First-principles data

| formula | case | theory | shortest bond from adsorbate F to surface Ge [Å] | shortest bond from adsorbate H to surface O [Å] | shortest hydrogen bond (O-H···F, from the surface's H to the acceptor) [Å] |
|---|---|---|---|---|---|
| HF adsorbed on bare rutile GeO2(110) | coverage 0.93 per nm², reacted: split into F (on Ge) and H (on O), 1 F-H bond opened | r2SCAN+rVV10 | 1.77 | 0.98 | 2.01 |